Compound & Symmetry & Theory & Result \\
\hline
InAlO3 & R-3 & HSE06 hybrid DFT & calculated lowest direct bandgap 4.61 eV; ρ 6.03 g/cc; E_hull (compound itself excluded from the hull) 63 meV per atom \\
Be5Se4S & R3m, rhombohedral & HSE06 hybrid DFT & calculated lowest direct bandgap 4.42 eV \\